DFT results

Within r2SCAN meta-GGA, an O atom (bonded to 3 Ga; 3.59 Å from the defect) at an O vacancy holding one H (charge -1; as H on metal; the missing O was bonded to 1 In and 2 Ga; nearest metals In at 1.9 Å, Ga at 2.0 Å, Ga at 2.8 Å, Ga at 3.5 Å and Ga at 3.6 Å) in amorphous indium-gallium oxide (1:5 In:Ga) (remark: not checked against measurements; a learned potential made the glass; it may ionize in a larger cell; metals trap two of the electrons, and in HSE06 such forms are almost never as stable as charge +1; without the cell's charged background, about 0.2 eV higher per unit of positive charge; with the core hole its sign may differ) is found to have an initial-state O 1s core-level binding energy shift relative to the O average in the defect-free film of 0.21 eV and a ΔEB(O 1s, initial state) with respect to the same site in the defect-free cell of -0.10 eV.
Within r2SCAN meta-GGA, an O atom (bonded to 3 In; 2.99 Å from the defect) at interstitial H (charge -1; as H on metal; nearest metals Ga at 1.6 Å, In at 2.8 Å, In at 3.1 Å, In at 3.3 Å and Ga at 3.3 Å) in amorphous phase of In-Ga-Zn-O with 4:1:1 cation stoichiometry (remark: not checked against measurements; a learned potential made the glass; usually not the lowest form at this charge; without the cell's charged background, about 0.2 eV higher per unit of positive charge; with the core hole its sign may differ) is found to have an initial-state O 1s core-level binding energy shift relative to the O average in the defect-free film of -0.49 eV and a ΔEB(O 1s, initial state) with respect to the same site in the defect-free cell of -0.09 eV.
Within r2SCAN meta-GGA, an O atom (bonded to 1 In and 3 Zn; 3.08 Å from the defect) at an O vacancy holding one H (charge +1; as H on metal; the missing O was bonded to 1 In and 3 Zn; nearest metals Zn at 2.0 Å, Zn at 2.1 Å, In at 2.4 Å, Zn at 2.8 Å and Zn at 3.4 Å) in amorphous indium-zinc oxide (1:3 In:Zn) (remark: not checked against measurements; a learned potential made the glass; without the cell's charged background, about 0.2 eV higher per unit of positive charge; with the core hole its sign may differ) is found to have an initial-state O 1s core-level binding energy shift relative to the O average in the defect-free film of 0.03 eV and a ΔEB(O 1s, initial state) with respect to the same site in the defect-free cell of 0.24 eV.
An O atom (bonded to 2 Ga and 1 Zn; 2.79 Å from the defect) at an O vacancy holding one H (charge +1; as H on metal; the missing O was bonded to 2 Ga and 1 Zn; nearest metals Ga at 1.7 Å, Zn at 1.8 Å, Ga at 3.0 Å, Zn at 3.3 Å and Ga at 3.5 Å) in amorphous gallium-zinc oxide (2:1 Ga:Zn) was studied in r2SCAN meta-GGA (remark: not checked against measurements; a learned potential made the glass; without the cell's charged background, about 0.2 eV higher per unit of positive charge; with the core hole its sign may differ), where its initial-state O 1s core-level binding energy shift relative to the O average in the defect-free film equals 0.07 eV and its ΔEB(O 1s, initial state) with respect to the same site in the defect-free cell equals -0.05 eV.
An O atom (bonded to 4 Zn; 2.70 Å from the defect) at interstitial H (charge +1; as a hydroxyl; nearest metals Zn at 2.3 Å, Zn at 2.5 Å, Zn at 2.5 Å, Zn at 2.6 Å and Zn at 2.7 Å) in amorphous gallium-zinc oxide (1:5 Ga:Zn) was studied in r2SCAN meta-GGA (remark: not checked against measurements; a learned potential made the glass; without the cell's charged background, about 0.2 eV higher per unit of positive charge; with the core hole its sign may differ), where its initial-state O 1s core-level binding energy shift relative to the O average in the defect-free film equals 0.25 eV and its ΔEB(O 1s, initial state) with respect to the same site in the defect-free cell equals 0.16 eV.
Within r2SCAN meta-GGA, an O atom (bonded to 2 In and 1 Ga; 3.84 Å from the defect) at interstitial H (charge -1; as H on metal; nearest metals Ga at 1.5 Å, Ga at 2.6 Å, Ga at 2.9 Å, In at 2.9 Å and Ga at 3.0 Å) in amorphous indium-gallium oxide (1:1 In:Ga) (remark: not checked against measurements; a learned potential made the glass; usually not the lowest form at this charge; includes a lasting rearrangement of the glass; without the cell's charged background, about 0.2 eV higher per unit of positive charge; with the core hole its sign may differ) is found to have an initial-state O 1s core-level binding energy shift relative to the O average in the defect-free film of -0.06 eV and a ΔEB(O 1s, initial state) with respect to the same site in the defect-free cell of -0.06 eV.
An O atom (bonded to 2 In and 2 Zn; 2.86 Å from the defect) at an O vacancy (charge 0; the missing O was bonded to 4 Zn; nearest metals Zn at 1.6 Å, Zn at 1.7 Å, Zn at 1.8 Å, Zn at 2.5 Å and In at 3.0 Å) in amorphous indium-zinc oxide (1:5 In:Zn) was studied in r2SCAN meta-GGA (remark: not checked against measurements; a learned potential made the glass; it may ionize in a larger cell; with the core hole its sign may differ), where its initial-state O 1s core-level binding energy shift relative to the O average in the defect-free film equals 0.80 eV and its ΔEB(O 1s, initial state) with respect to the same site in the defect-free cell equals 0.23 eV.
Within r2SCAN meta-GGA, an O atom (bonded to 1 Ga and 3 Zn; 3.28 Å from the defect) at an O vacancy (charge +2; the missing O was bonded to 1 Ga and 3 Zn; nearest metals Ga at 2.1 Å, Zn at 2.4 Å, Zn at 2.4 Å, Zn at 2.6 Å and Zn at 3.3 Å) in amorphous Ga-Zn oxide (Ga:Zn = 1:2) (remark: not checked against measurements; a learned potential made the glass; includes a lasting rearrangement of the glass; without the cell's charged background, about 0.2 eV higher per unit of positive charge; with the core hole its sign may differ) is found to have an initial-state O 1s core-level binding energy shift relative to the O average in the defect-free film of 0.10 eV and a ΔEB(O 1s, initial state) with respect to the same site in the defect-free cell of -0.16 eV.
Within r2SCAN meta-GGA, an O atom (bonded to 2 In and 2 Zn; 3.31 Å from the defect) at an O vacancy (charge 0; the missing O was bonded to 3 In and 1 Zn; nearest metals In at 1.9 Å, Zn at 2.3 Å, In at 2.4 Å, In at 2.5 Å and Zn at 2.8 Å) in amorphous phase of In-Ga-Zn-O with 2:1:3 cation stoichiometry (remark: not checked against measurements; a learned potential made the glass; it may ionize in a larger cell; with the core hole its sign may differ) is found to have an initial-state O 1s core-level binding energy shift relative to the O average in the defect-free film of 0.19 eV and a ΔEB(O 1s, initial state) with respect to the same site in the defect-free cell of -0.10 eV.
Within r2SCAN meta-GGA, an O atom (bonded to 2 Ga and 1 Zn; 3.43 Å from the defect) at an O vacancy (charge 0; the missing O was bonded to 2 Ga and 1 Zn; nearest metals Ga at 1.6 Å, Ga at 1.9 Å, Zn at 2.6 Å, Ga at 3.0 Å and Ga at 3.1 Å) in amorphous phase of In-Ga-Zn-O with 1:2:1 cation stoichiometry (remark: not checked against measurements; a learned potential made the glass; with the core hole its sign may differ) is found to have an initial-state O 1s core-level binding energy shift relative to the O average in the defect-free film of 0.36 eV and a ΔEB(O 1s, initial state) with respect to the same site in the defect-free cell of 0.10 eV.
Within r2SCAN meta-GGA, an O atom (bonded to 4 In; 3.82 Å from the defect) at interstitial H (charge -1; as a hydroxyl; nearest metals In at 2.6 Å, In at 2.7 Å, In at 2.7 Å, In at 2.7 Å and In at 2.9 Å) in non-crystalline In2O3 (remark: not checked against measurements; a learned potential made the glass; it may ionize in a larger cell; metals trap two of the electrons, and in HSE06 such forms are almost never as stable as charge +1; without the cell's charged background, about 0.2 eV higher per unit of positive charge; with the core hole its sign may differ) is found to have an initial-state O 1s core-level binding energy shift relative to the O average in the defect-free film of -0.18 eV and a ΔEB(O 1s, initial state) with respect to the same site in the defect-free cell of 0.10 eV.
Within r2SCAN meta-GGA, an O atom (bonded to 2 Ga; to 2 In and 2 Ga without the defect; 2.70 Å from the defect) at an O vacancy with one H 2.9 Å away (charge -1; as H on metal; the missing O was bonded to 2 In and 2 Ga; the metals nearest to the vacant site are Zn at 0.9 Å, In at 2.2 Å, In at 2.4 Å, Ga at 2.6 Å and Zn at 3.4 Å) in amorphous In-Ga-Zn oxide (In:Ga:Zn = 2:3:1) (remark: not checked against measurements; a learned potential made the glass; metals trap two of the electrons, and in HSE06 such forms are almost never as stable as charge +1; without the cell's charged background, about 0.2 eV higher per unit of positive charge; with the core hole its sign may differ) is found to have an initial-state O 1s core-level binding energy shift relative to the O average in the defect-free film of -0.69 eV and a ΔEB(O 1s, initial state) with respect to the same site in the defect-free cell of -0.11 eV.
Within r2SCAN meta-GGA, an O atom (bonded to 2 Ga and 1 Zn; 3.16 Å from the defect) at an O vacancy holding one H (charge +1; as H on metal; the missing O was bonded to 2 Ga and 1 Zn; nearest metals Ga at 1.8 Å, Zn at 2.0 Å, Ga at 3.1 Å, Ga at 3.5 Å and Zn at 3.6 Å) in amorphous gallium-zinc oxide (1:1 Ga:Zn) (remark: not checked against measurements; a learned potential made the glass; without the cell's charged background, about 0.2 eV higher per unit of positive charge; with the core hole its sign may differ) is found to have an initial-state O 1s core-level binding energy shift relative to the O average in the defect-free film of 0.18 eV and a ΔEB(O 1s, initial state) with respect to the same site in the defect-free cell of -0.01 eV.
Within r2SCAN meta-GGA, an O atom (bonded to 2 In and 1 Ga; 2.94 Å from the defect) at an O vacancy (charge 0; the missing O was bonded to 1 In and 2 Ga; nearest metals In at 1.6 Å, Ga at 1.7 Å, Ga at 2.4 Å, Ga at 3.2 Å and Ga at 3.7 Å) in amorphous indium-gallium oxide (1:2 In:Ga) (remark: not checked against measurements; a learned potential made the glass; with the core hole its sign may differ) is found to have an initial-state O 1s core-level binding energy shift relative to the O average in the defect-free film of 0.07 eV and a ΔEB(O 1s, initial state) with respect to the same site in the defect-free cell of -0.24 eV.
Within r2SCAN meta-GGA, an O atom (bonded to 1 In and 3 Zn; 2.95 Å from the defect) at an O vacancy holding one H (charge +1; as H on metal; the missing O was bonded to 2 In and 1 Zn; nearest metals Zn at 1.8 Å, In at 2.0 Å, In at 2.3 Å, In at 3.2 Å and Zn at 3.5 Å) in amorphous indium-zinc oxide (1:2 In:Zn) (remark: not checked against measurements; a learned potential made the glass; without the cell's charged background, about 0.2 eV higher per unit of positive charge; with the core hole its sign may differ) is found to have an initial-state O 1s core-level binding energy shift relative to the O average in the defect-free film of 0.08 eV and a ΔEB(O 1s, initial state) with respect to the same site in the defect-free cell of 0.20 eV.
Within r2SCAN meta-GGA, an O atom (bonded to 4 Zn; 3.94 Å from the defect) at interstitial H (charge -1; as a hydroxyl; nearest metals Zn at 2.3 Å, Zn at 2.7 Å, Zn at 2.7 Å, Ga at 2.8 Å and In at 2.8 Å) in amorphous In-Ga-Zn oxide (In:Ga:Zn = 1:1:4) (remark: not checked against measurements; a learned potential made the glass; metals trap two of the electrons, and in HSE06 such forms are almost never as stable as charge +1; includes a lasting rearrangement of the glass; without the cell's charged background, about 0.2 eV higher per unit of positive charge; with the core hole its sign may differ) is found to have an initial-state O 1s core-level binding energy shift relative to the O average in the defect-free film of 0.30 eV and a ΔEB(O 1s, initial state) with respect to the same site in the defect-free cell of 0.10 eV.